Simulation summary

Compound; Space group; Theory; Calculated E_gap [eV]
C17H16Br2N2; P2_1; HSE; 4.31